[HLE17] Ge2H6O2Se [Cmcm]: calculated band gap = 3.2 eV
[hybrid DFT (HSE06)] LaLuO3 [R-3c]: calculated band gap = 5.7 eV; vs measured: LaLuO3 (perovskite, Pnma): optical gap = 5.6 eV
[DFT (PBEsol)] SrMnSn3 [Pm-3m], on the lattice of SrMnGa3: calculated band gap = 0.0 eV
[DFT (r2SCAN)] Fe2Pd3Pt2Ni [Pmm2]: calculated band gap = 0.0 eV
[hybrid DFT (HSE06)] NpRh2Ge2 [I4/mmm], +1% equibiaxial strain in (110): calculated band gap = 0.0 eV
[HSEsol] TaCo3 [I4/mmm], on the lattice of TaIr3 (remark: doubtful: the cell isn't fully relaxed): calculated band gap = 0.0 eV
[DFT-LDA] C6H6O7 [P2_12_12_1], at a pressure of 1.5 GPa: calculated band gap = 4.2 eV
[B3LYP] ZnPtF6 [R-3], constrained to the NiPtF6 lattice: calculated band gap = 4.6 eV
[rev-vdW-DF2] PtP2 [Pa-3], constrained to the PtAs2 lattice: calculated band gap = 0.3 eV
[hybrid DFT (HSE06)] MgCuCl3 [R-3]: calculated band gap = 4.5 eV
[mBEEF] Al3BNP3 [Cm], +1% biaxial strain in the (010) plane: calculated band gap = 0.6 eV
[r²SCAN+D3(BJ)] Zr4SnSe10 [C2/m]: calculated band gap = 0.4 eV